Simulation summary

## Au₂InTi₃ [P4/mmm, #123], neutral interstitial indium (Inᵢ), 24 atoms per supercell
AM05 results
remark: doubtful
net spin magnetic moment per cell: 2.657 Bohr magnetons